- TiGeSi (space group F222), -0.5% biaxial strain in the (001) plane: DFT-PBEsol lattice constant a 4.853 Å, lattice constant b 8.321 Å, lattice constant c 8.634 Å, density 5.662 g/cm³, mean distance to the nearest neighbour 2.569 Å, shortest distance from Si to its first shell of neighbours 2.568 Å
- germanium monosulfide, 2D sheet, -2% biaxial strain in its plane: MACE-MPA-0 (machine-learned potential) energy relative to the unstrained cell 5.482 meV/atom, mean in-plane stress, positive in tension -1.169 N/m